Computed values

DFT (PBEsol) run on orthorhombic Sc2ZrAs2Se2 [Pmmm, no. 47], Sn substitutional on Sc (next to 4 As and 2 Se), under +4.5% of biaxial strain in the (010) plane ({001} on the underlying tetragonal axes), 12.5% Sn finished: electronic density of states near the Fermi level (within about 0.4 eV) = 0.459 states/eV per atom
PBE+D3(BJ) run on trigonal PtSSe [P-3m1, no. 164], neutral H interstitial, 24-atom cell finished: electronic density of states near the Fermi level (within about 0.4 eV) = 0.236 states/eV per atom